DFT results

RhPdZnAl (P4mm) was studied in SOGGA, where its electronic DOS in a window of about ±0.2 eV centered on the Fermi energy equals 0.298 states/eV per atom, its mean Fermi speed equals 6.002 10⁵ m/s, its shear modulus (VRH average) equals 71.69 GPa, its Hill-averaged Young's modulus equals 191.4 GPa, its single-crystal elastic constant C11 equals 242.4 GPa and its single-crystal elastic constant C12 equals 175.4 GPa.
Within HISS, Al4Si (I4/m) is found to have an electronic DOS in a window of about ±0.2 eV centered on the Fermi energy of 0.351 states/eV per atom.
Within r²SCAN, CaAgCu4 (F-43m) is found to have an electronic DOS in a window of about ±0.2 eV centered on the Fermi energy of 0.461 states/eV per atom, a direction-averaged ω_p of 5.382 eV and a ⟨ρλ⟩ (orientational average) of 11.81 10⁻¹⁶ Ω m².
Ag2CuAl3 (P3m1) was studied in WC, where its electronic DOS in a window of about ±0.2 eV centered on the Fermi energy equals 0.288 states/eV per atom.
HfNiGa (I4mm) was studied in optPBE-vdW, where its electronic DOS in a window of about ±0.2 eV centered on the Fermi energy equals 0.789 states/eV per atom, its mean Fermi speed equals 3.652 10⁵ m/s, its direction-averaged ω_p equals 4.654 eV, its intraband plasma frequency ω_p (E ∥ ab) equals 4.776 eV, its ħω_p,c equals 4.401 eV and its ⟨ρλ⟩ (orientational average) equals 9.381 10⁻¹⁶ Ω m².
Within WC, TiCo3Al2 (P4/mmm) is found to have an electronic DOS in a window of about ±0.2 eV centered on the Fermi energy of 0.597 states/eV per atom, a spin polarisation near the Fermi level of 18.82 % and a highest spin magnetic moment among all atomic sites of 0.377 Bohr magnetons.
ZrV3N4 (I4/mmm) was studied in r2SCAN+SOC, where its electronic DOS in a window of about ±0.2 eV centered on the Fermi energy equals 0.837 states/eV per atom.
MgAgPdZn (F-43m) was studied in r²SCAN, where its electronic DOS in a window of about ±0.2 eV centered on the Fermi energy equals 0.309 states/eV per atom, its mean Fermi speed equals 11.57 10⁵ m/s, its direction-averaged ω_p equals 8.610 eV and its ⟨ρλ⟩ (orientational average) equals 8.078 10⁻¹⁶ Ω m².
CaCuMnGe2 (I-4m2) was studied in PBEsol+SOC, where its electronic DOS in a window of about ±0.2 eV centered on the Fermi energy equals 0.529 states/eV per atom, its highest spin magnetic moment among all atomic sites equals 3.246 Bohr magnetons and its largest orbital moment magnitude on any atom equals 0.013 Bohr magnetons.
Cr3Si-type Nb3Si was studied in rev-vdW-DF2, where its electronic DOS in a window of about ±0.2 eV centered on the Fermi energy equals 1.372 states/eV per atom.
Zr2Ti3Al (R-3m) was studied in GGA-PBEsol, where its electronic DOS in a window of about ±0.2 eV centered on the Fermi energy equals 1.646 states/eV per atom, its shear modulus (VRH average) equals 38.00 GPa, its Hill-averaged Young's modulus equals 102.2 GPa, its single-crystal elastic constant C11 equals 149.0 GPa, its single-crystal elastic constant C12 equals 96.47 GPa and its single-crystal elastic constant C13 equals 74.72 GPa.
Within GGA-PBEsol, Al3Sc2Au2Zn (P-4m2) is found to have an electronic DOS in a window of about ±0.2 eV centered on the Fermi energy of 0.385 states/eV per atom.